crystal & space group & system & theory & remark & formation energy [eV] \\
\hline
tetragonal WO$_3$ & #123 & neutral point defect V$_{W}$, -0.5% biaxial (001) strain, 32-atom supercell, W-rich conditions & PBEsol & doubtful & 18.41 \\
monoclinic In$_4$GaP$_4$As & #8 & neutral point defect As$_{P}$ (site 1 of 4), pure-element reservoirs, 30-atom supercell & LAK & doubtful: it includes the strain energy of another functional's geometry & 0.15 \\